Calculations on AlGaNAs [Pmm2, orthorhombic] (fixed GaAlNP cell) with DFT (PBEsol) yield a ⟨dNN⟩ of 2.051 angstrom and an avg. NN distance at the As site (4 neighbors) of 2.332 angstrom.

Calculations on Pb2SSe [P4/mmm, tetragonal] (ε = +2% along [001], all other strain components zero) with DFT (PBEsol) yield a ⟨dNN⟩ of 3.004 angstrom, a smallest first-neighbour distance of sulfur of 3.004 angstrom and a longest S bond length in the first coordination shell of 3.062 angstrom.